{"compound": "pristine amorphous HfO2", "system": "tetrakis(dimethylamido)hafnium adsorbed on a full inhibitor layer of butanethiol (bound by BuSH → C4H9S* + H*; 0.8 per nm²), lateral cell area 1.19 nm², under 10 Pa of gas", "method": "transition-state theory on r2SCAN+rVV10", "remark": "not checked against measurements; one patch of a glass that a learned potential made; with estimated vibrations", "log10 θ_mol,eq (fractional, non-reactive) at 250 °C": 0.0}
{"compound": "methylated amorphous SiO2 (a model of SiOCH), with 2.8 Si-CH3 and 1.4 OH per nm², carrying the product of O-H* + Ru(acac)2(CO)2 → O-Ru(acac)(CO)2* + Hacac", "system": "H2 adsorbed, lateral cell area 1.45 nm², under 10 Pa of gas", "method": "transition-state theory on ωB97M-V//r2SCAN+rVV10", "remark": "not checked against measurements; one patch of a glass that a learned potential made; the slab may have a lower form", "log10 θ_mol,eq (fractional, non-reactive) at 250 °C": -6.3}
{"compound": "bare (100) face of TiN", "system": "bis(ethylcyclopentadienyl)ruthenium adsorbed on a full inhibitor layer of 1,3-diisopropylimidazol-2-ylidene (bound by IiPr → C9H15N2* + ½ H2; 1.7 per nm²), lateral cell area 1.78 nm², under 10 Pa of gas", "method": "transition-state theory on rev-vdW-DF2//r2SCAN+rVV10", "remark": "not checked against measurements; with estimated vibrations", "log10 θ_mol,eq (fractional, non-reactive) at 250 °C": -7.3}
{"compound": "clean molybdenum (110) surface", "system": "MoO2Cl2 adsorbed on a full inhibitor layer of phenylphosphonic acid (bound by PhPO3H2 → PC6H6O3* + ½ H2; 2.0 per nm²), lateral cell area 1.54 nm², under 10 Pa of gas", "method": "transition-state theory on r2SCAN+rVV10", "remark": "not checked against measurements; with estimated vibrations", "log10 θ_mol,eq (fractional, non-reactive) at 400 °C": 0.0}
{"compound": "clean tungsten (110) surface", "system": "(tert-butylimido)tris(dimethylamido)tantalum adsorbed on a full inhibitor layer of aniline (bound by aniline → C6H6N* + ½ H2; 2.7 per nm²), lateral cell area 1.48 nm², under 10 Pa of gas", "method": "transition-state theory on rev-vdW-DF2//r2SCAN+rVV10", "remark": "not checked against measurements; with estimated vibrations", "log10 θ_mol,eq (fractional, non-reactive) at 250 °C": -8.7}
{"compound": "a-Si3N4 with 4.3 F/nm² and 4.3 NH/nm²", "system": "bis(ethylcyclopentadienyl)ruthenium adsorbed, lateral cell area 1.16 nm², under 10 Pa of gas", "method": "transition-state theory on optB88-vdW//r2SCAN+rVV10", "remark": "not checked against measurements; crowded by its periodic images; one patch of a glass that a learned potential made; the slab has a lower form", "log10 θ_mol,eq (fractional, non-reactive) at 250 °C": -3.9}
{"compound": "bare Ru(0001)", "system": "Si(NCO)4 adsorbed, 1.01 nm² cell, gas at 10 Pa", "method": "transition-state theory on rev-vdW-DF2//r2SCAN+rVV10", "remark": "this method missed its lab check on desorption", "log10 θ_mol,eq (fractional, non-reactive) at 250 °C": 0.0}
{"compound": "clean copper (110) surface", "system": "HfCl4 adsorbed on a full inhibitor layer of aniline (bound by aniline → C6H6N* + ½ H2; 3.7 per nm²), less one molecule per cell,, lateral cell area 1.08 nm², under 10 Pa of gas", "method": "transition-state theory on rev-vdW-DF2//r2SCAN+rVV10", "remark": "not checked against measurements; with estimated vibrations", "log10 θ_mol,eq (fractional, non-reactive) at 250 °C": 0.0}